Simulation summary

With ωB97X-D3(BJ), we obtain for the gas-phase ligand-exchange reaction PtF₆ + Al(CH₃)₂Cl → PtClF₅ + Al(CH₃)₂F an interatomic distance R(Pt-Cl) of the newly created bond in the first product of 2.23 Å, a MBO of the newly formed Pt–Cl bond in product 1 of 0.96, a Hirshfeld charge of Pt in the first product of 0.91 e, a d(Al–F) of the new bond in the second product of 1.67 Å, a MBO(Al–F) for the new bond in the second product of 1.06 and a Hirshfeld charge on Al in the second product of 0.65 e.